DFT results

bare tungsten(110), reaction Hf(NMe2)4 → C8H23HfN4* + H* (by C-H scission; Hf(NMe2)4 = tetrakis(dimethylamido)hafnium) at a full inhibitor layer of hexafluoroacetylacetone (enol) (bound by Hhfac → C5HO2F6* + ½ H2; 2.0 per nm²), less one molecule per cell,, surface cell area 1.48 nm² by rev-vdW-DF2//r2SCAN+rVV10 (remark: not checked against measurements) -> transition-state energy (relative to the separated reactants) -0.62 eV, activation barrier (from the adsorbed state) 0.55 eV, shift of the transition-state energy by the inhibitor (inhibited less uninhibited surface, each at its best site) 2.42 eV, reaction energy (from the separated reactants to the adsorbed products) -2.28 eV
amorphous SiO2 with 4.1 OH/nm², reaction O-H* + Mo(cht)(CO)3 → O-Mo(CO)3(cht·H)* (Mo(cht)(CO)3 = tricarbonyl(cycloheptatriene)molybdenum) at a full inhibitor layer of trimethoxy(propyl)silane (bound by Si(nPr)(OMe)3 + H* → SiC5H13O2* + CH4O; 2.8 per nm²), surface cell area 1.45 nm² by optB88-vdW//r2SCAN+rVV10 (remark: not checked against measurements; from a constrained structure, not a true saddle; one patch of a glass that a learned potential made; the slab has a lower form) -> transition-state energy (relative to the separated reactants) 2.06 eV, activation barrier (from the adsorbed state) 2.85 eV, shift of the transition-state energy by the inhibitor (inhibited less uninhibited surface, each at its best site) 2.31 eV
a-Si3N4 with 4.3 NH2/nm² and 4.3 NH/nm², reaction N-H* + Hf(MeCp)2Me(OMe) → N-Hf(MeCp)2(OMe)* + CH4 (Hf(MeCp)2Me(OMe) = methoxo(methyl)bis(methylcyclopentadienyl)hafnium) at a full inhibitor layer of butanal (bound by butanal → C4H8O*; 0.9 per nm²), surface cell area 1.16 nm² by rev-vdW-DF2//r2SCAN+rVV10 (remark: not checked against measurements; its edge-sharing tetrahedra may be unusually reactive; one patch of a glass that a learned potential made; the slab has a lower form) -> transition-state energy (relative to the separated reactants) 0.10 eV, activation barrier (from the adsorbed state) 1.09 eV, shift of the transition-state energy by the inhibitor (inhibited less uninhibited surface, each at its best site) -0.08 eV, reaction energy (from the separated reactants to the adsorbed products) -1.66 eV, reaction energy (from the separated reactants to the separated products) -1.63 eV
bare cobalt(0001), reaction Hf(NO3)4 → HfN4O12* (with its ring open), surface cell area 0.84 nm² by optB88-vdW//r2SCAN+rVV10 (remark: r2SCAN+rVV10 missed its lab check on barriers; a lower path may exist) -> transition-state energy (relative to the separated reactants) -2.34 eV